Sc2CrSi2 (C2/m) was studied in r2SCAN, where its 3d-projected local density of states at the Fermi level per eV per scandium atom equals 0.65, its 3d-projected local density of states at the Fermi level per eV per chromium atom equals 0.66 and its 3p-projected local density of states at the Fermi level per eV per silicon atom equals 0.13.

Tl3La2BiS6 (C2/m) was studied in r2SCAN with spin–orbit coupling, where its spin splitting of the valence band equals 0.00 meV, its valence-band spin-splitting coefficient α equals 0.00 eV Å, its energy separation of the spin-split conduction bands equals 0.00 meV and its conduction-band spin-splitting constant α equals 0.00 eV Å.

Within r2SCAN+rVV10, C10H13O11Pr (P-1) is found to have a hole density-of-states effective mass of 12 m_0, a VB effective density of states at 300 K of 1e+21 cm^-3 and a VB1–VB2 splitting of 0.02 eV.

Na4Np3ZrS8 (R-3m) was studied in r2SCAN, where its formation energy per atom equals -1.86 eV per atom.

Within r2SCAN+rVV10, arsenic monoselenide (P-3m1) is found to have a color coordinate L* of 83, a CIE 1976 a* coordinate of 0.00, a CIELAB yellow-blue coordinate b* of -5 and a C* of 5.

Sc3PdSn3 (C2/m) was studied in r2SCAN, where its principal component of the electric field gradient at the palladium site equals 4.82 ×10²¹ V/m², its Pd quadrupolar asymmetry parameter ηQ equals 0.12, its absolute value of the nuclear quadrupole coupling constant of palladium equals 76.9 MHz and its maximum palladium nuclear quadrupole resonance (NQR) frequency equals 23.0 MHz.

Within r2SCAN, Zn7Al (I4/mmm) is found to have a formation energy per atom of 0.04 eV per atom.

Within r2SCAN+rVV10, In5Bi3 (Cmmm) is found to have a resistivity × MFP, worst axis of 13.0 ×10⁻¹⁶ Ω m².

Within r2SCAN, potassium tetraperoxotantalate (I-42m) is found to have a hole effective mass mh* in the (001) plane of 4.1 m_0 and a c-axis hole effective mass of 15 m_0.

Within r2SCAN, La2Pd4Au2Ge (I4/mmm) is found to have a color coordinate L* of 75, a CIE 1976 a* coordinate of 6, a CIELAB yellow-blue coordinate b* of 4 and a C* of 7.

WMnPd14 (P4/mmm) was studied in r2SCAN, where its W atomic magnetic moment μ(W) equals -0.15 μB and its Mn atomic magnetic moment μ(Mn) equals 4.15 μB.

Sm2ThS5 (Pnma) was studied in r2SCAN, where its volume equals 23.1 Å3/atom.

Within r2SCAN, Cu3Au4Al2 (C2/m) is found to have a formation energy per atom of -0.22 eV per atom.

BaY(BO3)2 (R-3) was studied in r2SCAN, where its C15 equals -7.8 GPa.

Within r2SCAN+rVV10, La4PtSeS2 (P2/m) is found to have an elastic shear modulus of 33.8 GPa, a Young's modulus of 88.5 GPa, a Poisson's ratio ν of 0.31, a density ρ of 6.95 g/cm^3, a bulk modulus of 76.5 GPa and a universal anisotropy factor AU of 0.67.

Within r2SCAN+rVV10, C16H18N2O (P-1) is found to have a nitrogen 2p occupation number per atom of 3.8 and a barycentre of the filled part of the N 2p band referenced to the valence band edge Ev of -4.63 eV.